Compound  Space group  System  Functional  Remark  Surface energy [J/m2]
orthorhombic tungsten molybdenum iodide (WMoI₄)  No. 36  (111) facet  r2SCAN meta-GGA  -  0.1
monoclinic TlSb₂I₃ (203)  No. 12  -  r2SCAN+rVV10  -  0.2
tetragonal Al₂CS (112)  No. 122  -  r2SCAN meta-GGA  may be polar  2.2
RbNi2GaO6  C2/m  (001) surface, no spin  r2SCAN+U  may be polar  1.0
orthorhombic praseodymium iron nitride (PrFeN₂)  No. 63  (150) facet  r2SCAN meta-GGA  -  1.4
BiIn2GaO5  P-6m2  (11-20) surface  r2SCAN meta-GGA  -  1.1
rutile-type CuF₂ (210)  No. 136  -  r2SCAN meta-GGA  -  0.3
rhombohedral WSeS (112̄0)  No. 160  -  r2SCAN+rVV10  -  2.0
(NO)(PF6)  P1  (10-1) surface  r2SCAN+rVV10  -  0.2
IrPS  P213  (110) surface  r2SCAN+rVV10  -  2.4
monoclinic TiNb₂ intermetallic  No. 11  (401̄) facet  r2SCAN+rVV10  -  2.4
orthorhombic BeGeN₂ (210)  No. 33  -  r2SCAN meta-GGA  may be polar  2.3
monoclinic GeAs₂Te₄ (101)  No. 12  -  r2SCAN+rVV10  -  0.3
BiMgO3  R3  (2-1-13) surface  r2SCAN meta-GGA  may be polar  0.7
Zr4O5N2  Fmm2  (101) surface  r2SCAN meta-GGA  may be polar  1.6
trigonal lithium iridium selenide (LiIrSe₂)  No. 164  (101̄3) facet  r2SCAN+rVV10  -  0.8
rhombohedral sodium indium tin phosphide (NaInSnP₂)  No. 160  (101̄4) facet  r2SCAN+rVV10  -  0.6
trigonal Ba₂PtIn₂BiAs₂ (101̄1)  No. 156  -  r2SCAN+rVV10  -  0.7
Ag3Ge2Si3P6  I-43m  (110) surface  r2SCAN+rVV10  may be polar  1.2
cubic lanthanum copper bismuth antimonide (La₃Cu₃Bi₂Sb₂)  No. 199  (310) facet  r2SCAN meta-GGA  -  1.0
Te8S  C2  (110) surface  r2SCAN meta-GGA  -  0.2
tetragonal Ga₂SnBi₂ intermetallic  No. 139  (112) facet  r2SCAN+rVV10  perhaps lowered by a distortion  0.4
rhombohedral MgGeTe₂ (101̄1)  No. 166  -  r2SCAN+rVV10  -  0.5
orthorhombic (SF₃)(BF₄)  No. 23  (301) facet  r2SCAN+rVV10  -  0.1